First-principles data

GGA-PBEsol predicts that ordered Zr$_{0.4}$Ti$_{0.6}$O in C2/m has a ΔH$_{f}$ of -2.6 eV/atom.